Computed values

InGaSb2 [P3m1, no. 156] | DFT-PBE | bulk modulus B_0: 39 GPa
In2Ga3Sb5 [R3m] | MACE-MPA-0 (machine-learned potential) | Hill shear modulus: 21.44 GPa | aggregate Young's modulus Y (VRH): 55.55 GPa | C11: 79.14 GPa | C12: 29.63 GPa | C13: 25.55 GPa | C33: 87.52 GPa
NbWS3Se [P3m1, no. 156], -0.8% biaxial strain in the (0001) plane | optB88-vdW | electronic density of states near the Fermi level (within about 0.2 eV): 0.450 states/eV per atom
SnGeSi2O8 [C2, no. 5] | rigid-ion Morse (force field) (remark: without LO-TO splitting) | highest phonon wavenumber at q = 0 (without LO–TO splitting): 1069 cm-1